a (111) superlattice of perovskite CaTiO3 and CaZrO3, 3 and 1 cation planes in turn, stress-free, space group P21/c, pseudocubic axes a ≤ b ≤ c; PBEsol on r²SCAN+rVV10 geometries (remark: not checked against measurements); mean Born effective charge of Zr along a: 6.43 e; mean Born effective charge of Zr along b: 6.46 e; mean Born effective charge of Zr along c: 6.46 e; mean Born effective charge of O along a: -3.02 e; mean Born effective charge of O along b: -3.02 e; mean Born effective charge of O along c: -3.02 e